{"compound": "Ba2CuO4", "space_group": "I4/mmm", "method": "DFT-r2SCAN", "remark": "may be too low, without LO-TO splitting", "frequency of the highest phonon mode [1/cm]": 525}
{"compound": "SrSiO3", "space_group": "P-1", "system": "electrons", "method": "r2SCAN+SOC", "absolute Seebeck coefficient S(T = 900 K) at doping level N = 1e+18 cm⁻³ [μV K⁻¹]": -544, "absolute Seebeck coefficient S(T = 900 K) at doping level N = 1e+19 cm⁻³ [μV K⁻¹]": -347, "absolute Seebeck coefficient S(T = 900 K) at doping level N = 1e+20 cm⁻³ [μV K⁻¹]": -163}
{"compound": "Ag₂BaSiSe₄", "space_group": "I222, #23", "system": "negative charge carriers (e⁻)", "method": "HSE06+SOC", "max. power factor/τ (Seebeck magnitude ≥ 100 μV/K, T = 300 K) [×10¹⁰ W/(m K² s)]": 2.1, "max. power factor/τ (Seebeck magnitude ≥ 100 μV/K, T = 600 K) [×10¹⁰ W/(m K² s)]": 9.4}
{"compound": "ferric antimonate", "space_group": "Cmmm, #65", "method": "r2SCAN+U", "nearest-neighbour Sb–O distance [Å]": 1.96, "nearest-neighbour Fe–O distance [Å]": 2.00}